Calculated properties

Within r2SCAN, CaGe4O9 in C2 is found to have an elastic tensor component C11 of 188 GPa, an elastic tensor component C12 of 80.4 GPa, an elastic tensor component C13 of 99.7 GPa, an elastic tensor component C22 of 185 GPa, an elastic tensor component C23 of 94.1 GPa and an elastic tensor component C33 of 255 GPa.
KCeSiS4 in P21 was studied in r²SCAN+rVV10 and HSE06, where its elastic tensor component C46 equals -0.8 GPa.
MgZn3S4 in Pm was studied in r2SCAN, where its elastic tensor component C46 equals 0.0 GPa.
Within r²SCAN+U and HSE06, Ba3Fe2TeO9 in P63mc is found to have an elastic tensor component C11 of 212 GPa, an elastic tensor component C12 of 91.0 GPa, an elastic tensor component C13 of 61.7 GPa, an elastic tensor component C33 of 250 GPa and an elastic tensor component C44 of 44.4 GPa.